First-principles data

At the LDA level, Mg₂ZnCd₃Se₄Te₂ in #8 shows a volume of 27 Å³/atom.